First-principles data

According to ωB97M-V/SMD//B3LYP-D4 with no outer waters, [Ta(C6H6NO6)(OH)2(H2O)]⁰(aq) (pentagonal bipyramidal, singlet, ligand bound by 1 amine N and 3 carboxyl O; ligand, in any protonation state: nitrilotriacetate) has an intrinsic atomic orbital charge on Ta of 1.98 e, an intrinsic atomic orbital charge on the nitrilotriacetate ligand of -1.54 e, a mean intrinsic atomic orbital charge per hydroxide ligand of -0.34 e, an intrinsic atomic orbital charge on the water ligand of 0.25 e and an intrinsic atomic orbital charge on the most positive H of 0.452 e.